Simulation summary

DFT-PBEsol gives Rh substituting for Zr in Ruddlesden-Popper Ba2ZrO4 [I4/mmm] (1 in 5) a net magnetic moment of the simulation cell (spin only) of 1 Bohr magnetons and a largest single-site spin moment (m_max) of 0.463 Bohr magnetons. DFT-r2SCAN predicts that NiBe5MgO8 [Immm, #71] has a volume per atom of 7.1 Å³/atom. TM gives a neutral As vacancy (next to 3 Ga and 1 In) in In3Ga4As2Sb5 [P1] (28-atom cell, from the pure elements) (remark: doubtful: it includes the strain energy of another functional's geometry) a formation energy of 2.33 eV. DFT-PBEsol predicts that WScO4 [Cmmm, #65] has a DOS within ~0.2 eV of EF of 0.342 states/eV per atom, a G_VRH of 88.27 GPa, a modulus of elasticity (Hill average) of 232.8 GPa, a polycrystalline Poisson's ratio ν (Hill average) of 0.319, a longitudinal sound velocity vl (polycrystalline) of 6.858 km/s and an isotropic aggregate VS of 3.539 km/s.